Computed values

| crystal | symmetry | case | functional | remark | result |
|---|---|---|---|---|---|
| reaction C2H5Cl(g) + e⁻ → CH2ClCH2(g) + H⁻(g) | - | parent molecule: chloroethane | ωB97M-V//ωB97X-D3(BJ) | not checked against measurements | reaction threshold energy from thermochemistry at 0 K 3.53 eV |
| non-crystalline Si3N4 with 4.3 surface NH2 and 4.3 surface NH per square nanometer | - | reaction RuO4 → RuO4* (in which the surface's Si-N bond parts), supercell area 1.16 nm², p_gas = 10 Pa | transition-state theory on r²SCAN+rVV10 | this method missed its lab check on sticking probabilities; an electron probably moves on adsorption; an unconfirmed saddle; its edge-sharing tetrahedra may be unusually reactive; its electronic state is in doubt; one patch of a glass that a learned potential made; the slab has a lower form; with estimated vibrations | Arrhenius activation energy at 250 °C, relative to the adsorbed state 1.45 eV; base-10 logarithm of the Arrhenius A factor for reaction from the adsorbed precursor state in s⁻¹ at 250 °C 13.8; lg(k/s⁻¹) for the reaction starting from the adsorbed state, 250 °C -0.2 |
| a-In–Ga–Zn–O with cation ratio In:Ga:Zn = 1:1:2 | - | Zn atom (bonded to 3 O and 1 H; to 4 O without the defect; 1.88 Å from the defect) at an O vacancy holding one H (charge +1; as H on metal; the missing O was bonded to 1 In, 1 Ga and 2 Zn; nearest metals Zn at 1.9 Å, Ga at 1.9 Å, In at 2.2 Å, Zn at 2.4 Å and In at 3.4 Å) | LAK on r²SCAN geometries | such values missed their lab check; a learned potential made the glass | ⁶⁷Zn quadrupolar coupling constant C_Q 31.1 MHz |
| Co(0001) with 4.8 Br per nm² on its terrace | - | etch step *CoBr + *Br → CoBr2(g) (the Co is an adatom, and takes Br from the terrace), 0.84 nm² cell | r²SCAN+rVV10 | not checked against measurements; the open-shell product is less sure; the product is barely a minimum | desorption energy of the volatile product 3.00 eV |
| 4H-SiC(0001) with bilayer-height steps and H termination away from the reaction site | - | reaction CH3* → CH2* + H* (decomposition of an adsorbed fragment; the group's H moves to a surface C atom that is two bonds from its site) at two neighbouring atoms of a step's edge (C-CH3 and bare C), A = 2.62 nm² per surface cell | ωB97M-V//r²SCAN+rVV10 | r2SCAN+rVV10 missed its lab check on barriers | activation energy barrier (Ea) 1.47 eV; Ea,rev 1.78 eV |
| Br substituting for one Al atom at a depth of 2.1 Å in Al/Ru-terminated RuAl(110) | - | - | r²SCAN+rVV10 on rescaled rev-vdW-DF2 geometries | the same calculation in rev-vdW-DF2 missed its lab check on pure metals; the slab may have a lower magnetic state | substitution energy ΔE_sub (Br source: HBr gas minus 0.5 H2, Al sink: solid Al) 4.78 eV; segregation energy relative to the equivalent site 4.2 Å below the surface (negative if this site is favored) 0.06 eV |
| amorphous Ga-Zn oxide (Ga:Zn = 1:2) | - | Ga atom (neighbours O at 1.83, 1.85 and 1.88 Å; nearest metal Zn at 2.68 Å; 3.48 Å from the defect) with the most spin in its sphere at an O vacancy holding one H (charge 0; as H on metal; the missing O was bonded to 2 Ga and 2 Zn; nearest metals Ga at 1.8 Å, Zn at 2.6 Å, Zn at 2.8 Å, Zn at 3.3 Å and Ga at 3.4 Å) | r2SCAN | not checked against measurements; a learned potential made the glass; this method's Ga and In couplings were 30 to 70% too small in two measured radicals; the isotropic part lacks core polarization; this form is never the stable one in HSE06 | ⁶⁹Ga isotropic hyperfine coupling constant 1427 MHz; ⁶⁹Ga hyperfine tensor principal component with the smallest absolute value 1357 MHz; intermediate-magnitude principal value of the ⁶⁹Ga hyperfine tensor 1358 MHz; largest-magnitude ⁶⁹Ga A-tensor principal component 1565 MHz |
| interstitial H at the Σ5 (210)[001] symmetric tilt grain boundary in CsCl-type NiAl | - | 2.73 solute atoms per nm² | r2SCAN | - | minimum H-Ni distance 1.61 Å; hydrogen solute charge by Bader partitioning -0.31 e; grain boundary expansion relative to the clean boundary, measured along the boundary normal 0.05 Å |
| AlMe2(OiPr) adsorbed on α-cristobalite SiO2(101) with 4.9 single silanols per nm² | - | coverage 0.61 per nm², intact | r²SCAN+rVV10 | this method missed its lab check; counts from the monomer, though the vapour can be largely dimers | adsorption energy E_ads (negative = exothermic) -1.67 eV |
| β-ZrF4(100) | - | top Zr atom (originally bonded to 6 F) carrying 1 Me2amd (the surface has 1 F fewer; Me2amd = N,N'-dimethylacetamidinate), 1.54 nm² cell | r²SCAN+rVV10 | - | q_Bader(Zr) 2.79 e; total ligand charge by Bader partitioning -0.41 e; Δz(Zr), outward positive 0.08 Å; smallest bond length linking the zirconium atom to the surface 2.07 Å; CN of Zr to the surface (remaining bonds, excluding ligands) 5 |
| O interstitial in low-density amorphous InGaZnO4 (4.75 g/cm³) | - | charge -2, as an oxide ion, with O bonded to Ga at 1.85 Å, Ga at 2.10 Å, In at 2.13 Å | r2SCAN | a learned potential made the glass | maximum harmonic wavenumber ν̃_max of the defect atoms, host held fixed 596 cm^-1; Bader charge q_Bader of that O -1.29 e |
| an adatom of Al on free-standing monolayer 1T-ZrS2 | - | - | HSE06 | a shallow level, mostly set by the cell's size; depends on the cell's size; such values missed their lab check | E(0/+) - E_VBM 1.80 eV; E_CBM - E(0/+) 0.26 eV; absolute (+1/0) transition level (vacuum level = 0) -5.31 eV |
| aluminum (111) surface, bare before adsorption, with 10.9 × 10¹⁴ H atoms/cm² adsorbed | - | surface area of 0.83 nm² per cell | r²SCAN+rVV10 | a rebuilt layer, which a real surface needn't reach | Bader charge before modification (mean), lifted surface Al bonded to 4 added H 0.01 e; ⟨q_Bader⟩ after modification, lifted surface Al bonded to 4 added H 2.29 e; mean interatomic distance r(Al–Al) in the intact back bonds before the surface is modified, for a lifted surface Al that goes on to bind 4 added H 2.820 Å; Al–Al distance following modification, averaged over the intact back bonds of a lifted surface Al carrying 4 added H 3.027 Å |
| pristine Si(001)(2×1) | - | band of the twist of SiH2 bonded to C and Ge (mixed with the rock of CH3 bonded to Si; one mode per cell) at the reacting site after the step SiH3CH3(g) → SiH2CH3* + H* (at the two atoms of one dimer (bare Si and bare Ge)), in-plane cell area of 2.4 nm² | PBEsol | the product may have lower forms | ν̃_harm 572 cm^-1 |
| the gas-phase reaction Si(NHiPr)(OMe)3 → SiH(OMe)3 + HN=CMe2 | - | - | transition-state theory on r²SCAN-D4//PBE0-D3(BJ) | not checked against measurements | common logarithm of the unimolecular rate coefficient in the high-pressure limit (s⁻¹), 200 °C -19.1; common logarithm of the unimolecular rate coefficient in the high-pressure limit (s⁻¹), 300 °C -13.5; common logarithm of the unimolecular rate coefficient in the high-pressure limit (s⁻¹), 400 °C -9.6 |
| [CoF2(H2O)4]⁺ + F⁻ ⇌ [CoF3(H2O)3] + H2O in water | - | - | PBE0-D3(BJ)/SMD//B3LYP-D4 with 12 explicit outer waters | the same calculation in ωB97M-V/SMD missed its lab check; the method's mean absolute error on like measurements is 2.2 log units | common logarithm of the equilibrium binding constant at 25 °C 1.6 |
| bcc Mo(110)/O (10.7 atoms/nm²)/bcc Mo(110) interface | - | layers listed bottom to top, close-packed directions aligned | r²SCAN + Landauer transport | this method missed its lab check on sharp joins of pure metals; an idealized interface | areal resistance 2.65 fΩ m²; R̄ 75.4 %; ballistic Landauer conductance per unit area 0.2849 ×10¹⁵ S/m² |
| Si(001)-(2×1):H surface with SB steps of the rebonded type, bare only at the reaction site | - | reaction SiHCl3(g) → SiHCl2* + Cl* (dissociative adsorption; SiHCl2 goes to the Ge atom and Cl to the Si atom) at two neighbouring rebonded atoms at a step's foot (bare Si and bare Ge), A = 4.73 nm² per surface cell | RPBE//r²SCAN+rVV10 | r2SCAN+rVV10 missed its lab check on barriers | energy barrier measured from the adsorbed state 0.10 eV; energy of the transition state above the separated reactants 0.37 eV; Ea,rev 1.97 eV; overall reaction barrier, maximum energy rise from any state to a subsequent state 0.37 eV |
| fluorinated bixbyite In2O3(111), with 3.4 F per nm² | - | ligand transfer F* + SiHCl(CH3)2 → Cl* + SiHF(CH3)2, which hands Cl to a top In atom (originally bonded to 3 O and 3 F), 1.78 nm² cell | r²SCAN+rVV10 | this method missed its lab check on barriers | energy barrier from the adsorbed state 0.81 eV; ΔETS (relative to the separated reactants) 0.30 eV; reverse barrier from the adsorbed products 1.74 eV; overall barrier including desorption (largest rise from any state to a later one) 0.81 eV |
| Ga2O3 (amorphous) | - | H atom (neighbours Ga at 1.59 Å (which has 4 O), Ga at 2.12 Å (4 O), Ga at 2.14 Å (5 O); nearest O at 2.49 and 2.56 Å) at an O vacancy holding one H (charge 0; as H on metal; the missing O was bonded to 3 Ga; nearest metals Ga at 1.7 Å, Ga at 1.9 Å, Ga at 2.1 Å, Ga at 2.8 Å and Ga at 3.1 Å) | HSE06 on r²SCAN geometries | a learned potential made the glass; this form is never the stable one in HSE06 | atomic s spin population ρs in the PAW sphere 0.011 electrons |
| anion dissociation (TaOI⁻ → TaI⁻ + O, gas phase) | - | - | ωB97M-V//ωB97X-D3(BJ) | not checked against measurements | ΔE of dissociation at 0 K 8.31 eV |
| gas-phase dissociation W(CO)4(CNMe) → W(CO)3(CNMe) + CO | - | CNMe: methyl isocyanide | B2GP-PLYP-D3(BJ)//ωB97X-D3(BJ) | not checked against measurements | BDE at 0 K 2.00 eV |
| adatom of F on the Se face of free-standing Janus 2H-MoSSe monolayer | - | - | r²SCAN+rVV10 with spin–orbit coupling | such values missed their lab check | E(0/+) - E_VBM 0.01 eV; E_CBM - E(0/+) 1.59 eV; absolute (+1/0) transition level (vacuum level = 0) -5.81 eV; E(-/0) - E_VBM 0.58 eV; E_CBM - E(-/0) 1.02 eV; absolute (0/-1) transition level (vacuum level = 0) -5.24 eV |
| Si-doped monoclinic HfO2 (P21/c) with 6.25% of cation sites substituted | - | εxx = εyy = +3% referred to the polar phase's (001) plane, this phase's own lowest-energy orientation, one SQS realization, Hf30Si2O64 | r²SCAN+rVV10 | - | volume per cation 34.77 Å^3; in-plane film stress, averaged over the two in-plane directions (tensile > 0) 5.4 GPa |
| gold | Fm-3m, No. 225 | free-standing (111) nanofilm (thickness 4.05 nm), d = 17 ML, current parallel to [1-21], T = 300 K | RPBE on rescaled r²SCAN geometries | not checked against measurements | ballistic conductance per unit width 42.4 G₀/nm; Sharvin conductance per unit area 0.798 ×10¹⁵ S/m²; ratio of ballistic conductance per cross-sectional area to that of the bulk 0.954; σ/σ_bulk (same constant τ) 0.945 |
| the gas-phase abstraction Rh(C2H4)2(acac) + H → Rh(CH3C(O)CHC(CH2)O)(C2H4)2 + H2 | - | acac: acetylacetonate | PBE0-D3(BJ)//ωB97X-D3(BJ) | the same calculation in ωB97M-V missed its lab check on transition metals' reaction enthalpies | reaction enthalpy ΔHr (298 K) -35.7 kJ mol⁻¹ |
| bare (0001)-oriented α-Al2O3 substrate | - | ordered monolayer of the carboxylic acid C12H22O2 (R-COOH → RCOO* + H*, R = undec-10-enyl, H* on a surface anion), 2.56 molecules/nm², 1 per cell | rev-vdW-DF2 | not checked against measurements | monolayer formation energy per molecule from the uncoated substrate and the vapor (negative values favorable) -2.95 eV; area-normalised energy of reaction between the uncoated substrate and the vapour (negative when exothermic) -7.5 eV/nm² |
| Pt3Bi2Se2 | I2_13, No. 199 | r2SCAN-relaxed structure | HSE06 | - | resistivity–mean free path product, constant-λ approximation 32.6 ×10⁻¹⁶ Ω m² |
| NiF adsorbed on NiSi(111) exposing both Ni and Si atoms | - | - | rev-vdW-DF2 | a bond is so stretched that an adsorbate may be little more than its pieces; some starts fell apart, so it may be short-lived | shortest Ni-Si distance (adsorbate Ni, surface Si) 2.25 Å; shortest bond from adsorbate Ni to surface Ni 2.42 Å; shortest F-Si distance (adsorbate F, surface Si) 1.71 Å |
| the gas-phase dissociative electron attachment e⁻ + GeH3(SH) → GeH3⁻ + SH | - | - | CCSD(T)//ωB97X-D3(BJ) | not checked against measurements | reaction threshold energy from thermochemistry at 0 K 1.68 eV |
| freestanding (011)-oriented ZrO2 thin film 8 cation layers thick, cut from the ferroelectric orthorhombic Pca2_1 phase | - | polarization along c, per 38 Å² cell: 1 H2O on each side, 1 H⁺ removed from the positive side and added to the negative side | r²SCAN+rVV10 | not checked against measurements | average net cation charge from Bader analysis in cation layer 1, counted from the face with positive bound charge 2.63 e; average net cation charge from Bader analysis in cation layer 2, counted from the face with positive bound charge 2.66 e; average net cation charge from Bader analysis in cation layer 3, counted from the face with positive bound charge 2.67 e; average net cation charge from Bader analysis in cation layer 4, counted from the face with positive bound charge 2.67 e; average net cation charge from Bader analysis in cation layer 5, counted from the face with positive bound charge 2.68 e; average net cation charge from Bader analysis in cation layer 6, counted from the face with positive bound charge 2.68 e |
| Ge-O bond breaking by H2O in the water-solvated GeCl(OH)2-OGeH3 cluster model of GeO2 | - | +3 explicit H2O, pure H2O, associative | ωB97M-V/C-PCM//B3LYP-D4 | this method missed its lab check | ΔG(separated reactants → reactant complex) at 25 °C 12.8 kJ mol⁻¹; ΔG of TS1 for Ge-O bond formation at 25 °C with respect to the separate reactants 20.5 kJ mol⁻¹; Gibbs free energy at 25 °C of adduct intermediate Int1 referenced to the infinitely separated reactants 10.0 kJ mol⁻¹; relative free energy at 25 °C of the adduct formed as the second intermediate, with the sum of the isolated reactants set to zero 19.4 kJ mol⁻¹; ΔG(INT3, adduct) vs. separated reactants at 25 °C 4.5 kJ mol⁻¹; G_rel of the 4th TS (Ge–O bond-breaking step, 25 °C, separated reactants as reference) 22.1 kJ mol⁻¹ |